DFT results

| Compound | Case | Functional | Remark | Back-bond strength as mean ICOHP before modification, In–As bonds that stay intact at surface In bonding to 1 added Cl [eV] | Mean ICOHP of the intact In–As back bonds after modification, for surface In bonded to 1 added Cl [eV] |
|---|---|---|---|---|---|
| initially bare In0.5Ga0.5As(110), after adsorbing 4.1 Cl per nm² | 1.46 nm² cell | r²SCAN+rVV10 | a rebuilt layer, which a real surface needn't reach; from a provisional projection; the alloy is an ordered stand-in | -4.43 | -4.39 |